First-principles data

When an O atom (bonded to 1 In, 1 Ga and 2 Zn; 3.21 Å from the defect) at an O vacancy (charge 0; the missing O was bonded to 2 Ga and 2 Zn; nearest metals Ga at 1.4 Å, Zn at 1.6 Å, Zn at 2.3 Å, Ga at 2.4 Å and Zn at 3.5 Å) in amorphous InGaZnO4 is calculated with r²SCAN (remark: such values missed their lab check; a learned potential made the glass), the ¹⁷O quadrupolar coupling constant C_Q is -2.68 MHz and the asymmetry parameter of the nuclear quadrupole interaction is 0.48.